Within r²SCAN+rVV10, the short-circuited MoSi₂/o-Hf₀.₅Zr₀.₅O₂/MoSi₂ heterostructure (polar Pca2_1 phase, Si-terminated electrodes, all layers (001)-oriented) (8 cation planes thick, ordered alloy, tetragonal MoSi2 strained to fit the film, abrupt single-domain model, polarization counted from cubic fluorite, polarized from bottom to top, with one O vacancy in the outermost layer at the bottom interface, one per 53 Å², neutral cell, planes counted from the interface that the polarization points away from) (remark: not checked against measurements) is found to have a layer-averaged cation Bader charge (cation layer 1) of 2.51 e, a layer-averaged cation Bader charge (cation layer 2) of 2.67 e, a layer-averaged cation Bader charge (cation layer 3) of 2.67 e, a layer-averaged cation Bader charge (cation layer 4) of 2.67 e, a layer-averaged cation Bader charge (cation layer 5) of 2.67 e and a layer-averaged cation Bader charge (cation layer 6) of 2.67 e.
the reaction SiHN(C(CH3)(NCH3))(CH3)* → Me-amd* + SiH* on Ru/Si-terminated CsCl-type RuSi(110) (Me-amd: N,N'-dimethylacetamidinate) was studied in RPBE//rev-vdW-DF2 (remark: not checked against measurements), where its reaction energy with each species adsorbed separately equals 0.45 eV.
Within r²SCAN, an O atom (neighbours Ga at 1.91 Å (which has 4 O), Zn at 2.00 Å (4 O), Zn at 2.03 Å (4 O), In at 2.27 Å (4 O); 2.77 Å from the defect) at an O vacancy (charge +1; the missing O was bonded to 1 In and 2 Zn; nearest metals Zn at 2.0 Å, Zn at 2.3 Å, In at 2.3 Å, Ga at 3.3 Å and Ga at 3.5 Å) in amorphous In-Ga-Zn-O (In:Ga:Zn = 1:1:2) (remark: a learned potential made the glass; it may ionize in a larger cell; this form is never the stable one in HSE06) is found to have a s-projected atomic spin population (PAW sphere) of 0.012 electrons and a p spin population ρ_p inside the atom's PAW sphere of 0.030 electrons.
AlH₂ on the Al/Sc-terminated (111) surface of Al₃Sc was studied in rev-vdW-DF2 (remark: this method missed its lab check; some starts fell apart, so it may be short-lived), where its E_f relative to Al(s) and H₂(g) equals -0.49 eV.